Simulation summary

Calculations on trigonal Pd₂NiTe₆ (101̄0) (space group P3̄1m) (6.0 Å film) with r2SCAN yield a γ_surf of 0.59 J/m2.
With r2SCAN, we obtain for tetragonal MnFe₂CoNi₂ (110) (space group P4/mmm) (3.4 Å film) (remark: doubtful: it includes the strain energy of another functional's geometry) a γ_surf of 2.04 J/m2.
With PET-OMat-S (machine-learned potential), we obtain for tetragonal Cu₈Si (100) (space group I4/mmm) (7.5 Å film) a γ_surf of 1.61 J/m2.
Calculations on tetragonal La₄Y₄Sc (001) (space group I4/mmm) (10.1 Å film) with MACE-MPA-0 (machine-learned potential) yield a γ_surf of 0.80 J/m2.
Calculations on trigonal MgPb₂SSe₂ (112̄0) (space group P3m1) (6.1 Å film) with SCAN+rVV10 (remark: doubtful: it includes the strain energy of another functional's geometry) yield a γ_surf of 0.62 J/m2.
With HSE06, we obtain for tetragonal Ta₅VMo₄ (110) (space group P4/mmm) (6.8 Å film) (remark: doubtful: it includes the strain energy of another functional's geometry) a γ_surf of 2.99 J/m2.
With PET-OMat-S (machine-learned potential), we obtain for cubic TiMnRuAl (110) (space group F4̄3m) (8.4 Å film) a γ_surf of 2.11 J/m2.
Calculations on rhombohedral Li₂MgZnN₂ (112̄0) (space group R3m) (8.7 Å film) with LDA (remark: doubtful: it includes the strain energy of another functional's geometry) yield a γ_surf of 1.45 J/m2.